DFT results

At the HSE06 level, the (211) surface of Zn4P6N12S (space group I-43m) (ending in half a plane of N over N and 3 Zn, from the bulk band edges) shows an electron affinity of 2.02 eV. At the HSE06 level, cadmium indium fluoride (CdInF3) (space group C2/m) shows a theoretical layer band gap of 2.92 eV. According to r2SCAN with HSE06 band edges, H_i in potassium magnesium hydride (K2MgH4) (space group I4/mmm) has a transition level above valence band (+1/-1) of 2.76 eV and a transition level below conduction band (+1/-1) of 1.76 eV. At the r2SCAN+rVV10 level, the (101) facet of Ga4Sb3As (space group I-42m) (half a layer of Sb termination above Ga) shows a tensile surface stress averaged over directions of 1.5 N/m. According to r2SCAN+rVV10 with HSE06 band edges, Fe_W in tungsten molybdenum sulfide (WMoS4) (space group P-3m1) (remark: further charges may be stable) has a transition level above valence band (+1/0) of 0.32 eV, a transition level below conduction band (+1/0) of 1.02 eV, a transition level above valence band (0/-1) of 0.56 eV and a transition level below conduction band (0/-1) of 0.78 eV. At the r2SCAN with HSE06 band edges level, Li_Zn in ZnBeSi2N4 (space group I-4) (remark: further charges may be stable) shows a unpaired electrons (charge 0) of 1 and a unpaired electrons (charge -1) of 0.00. At the r²SCAN level, a random alloy of Mn5Si2.25Ge0.75 (space group P63/mcm) shows a mean sizes of spin moments in atomic spheres (Mn) of 2.94 μB, a mean sizes of spin moments in atomic spheres (Ge) of 0.16 μB and a mean sizes of spin moments in atomic spheres (Si) of 0.17 μB. At the r²SCAN level, the (001) facet of kyanite (Al2SiO5) (2 O termination above Al and O, from the bulk band edges) shows an electron affinity of 1.49 eV. At the r²SCAN level, a random solid solution of IrAl1−xYx (x = 0.267) (space group Pm-3m) shows a volume of 15.2 Å³ per atom. At the HSE06 level, Si_Zr in m-ZrO2 shows a transition level above valence band (+1/0) of 0.76 eV, a transition level below conduction band (+1/0) of 4.45 eV, a transition level above valence band (0/-1) of 4.74 eV and a transition level below conduction band (0/-1) of 0.47 eV. According to r2SCAN with HSE06 band edges, Zn_Li in lithium tungsten oxide (Li2W2O7) (space group P-1) (site 2i at 0.14 0.5 0.77) (remark: further charges may be stable) has a unpaired electrons (charge +1) of 0.00 and a unpaired electrons (charge 0) of 1. According to DD-RSH-CAM, F_Te in antifluorite K2Te has a transition level above valence band (+1/0) of 2.99 eV, a transition level below conduction band (+1/0) of 1.25 eV, a transition level above valence band (0/-1) of 3.91 eV and a transition level below conduction band (0/-1) of 0.33 eV.